Computed values

formula & space group & case & observed & functional & remark & result \\
\hline
ordered SrHf$_{0.5}$Zr$_{0.5}$O$_{3}$(100) & I4/m, #87 & 11.6 Å film & - & DFT-PBE & - & surface energy 1.07 J/m^2 \\
rhombohedral GeTe(11$\bar{2}$0) & - & 6.2 Å film & - & DFT-PBEsol & - & E$_{vac}$ − E$_{VBM}$ 4.79 eV \\
TiAu$_{4}$ & C2/m, #12 & molybdenum incorporated on the titanium sublattice, 1 in 6 & - & PET-OMat-S (machine-learned potential) & - & substitutional energy 2.73 eV \\
WSSe & P-3m1 & sheet, 3 layers & - & PBE0@PBE & doubtful & EA 3.02 eV \\
WC-type NbN(11$\bar{2}$0) & - & 7.4 Å film & NbN (phase not stated): work function 3.92 eV & DFT-PBE & - & workfunction 4.05 eV \\
PbSnSeTe & R3m & (11-20) surface, 4.4 Å film & - & DFT (LDA) & - & EA 3.93 eV \\
Cu$_{3}$Zn$_{3}$P$_{4}$ & P$\bar{4}$3m, #215 & - & - & DFT-PBE & - & cell length a 5.524 Å \\
HgZn$_{2}$Te$_{3}$(11$\bar{2}$0) & P3m1, #156 & 4.4 Å film & - & DFT-PBEsol & - & mean distance to the closest neighbouring atom 2.595 Å; slab thickness between the outermost nuclei 2.990 Å; shortest interatomic distance 2.557 Å \\
B2 AlRu(110) & Pm$\bar{3}$m, #221 & 8.4 Å film & - & DFT-PBE & - & DOS near E$_{F}$ (about ±0.2 eV) 0.866 states/eV per atom \\
β-H$_{2}$CdO$_{2}$ & - & neutral vacancy on the hydrogen sublattice, 30-atom cell, from the pure elements & - & MACE-MPA-0+D3(BJ) (machine-learned potential) & - & defect formation energy 2.29 eV \\
ordered In$_{0.6}$Ga$_{0.4}$P$_{0.6}$Sb$_{0.1}$As$_{0.3}$ & Pm, #6 & - & - & DFT-PBE & - & crystal density 4.782 g cm⁻³; mean distance to the closest neighbouring atom 2.524 Å; cell length a 7.260 Å; unit cell dimension b 4.189 Å; unit-cell parameter c 17.30 Å; interaxial angle β in the conventional cell 98.02 degrees \\
ordered KCl$_{0.5}$Br$_{0.5}$(11$\bar{2}$0) & R$\bar{3}$m, #166 & 6.8 Å film & - & PBE+D3(BJ) & - & EA 1.64 eV \\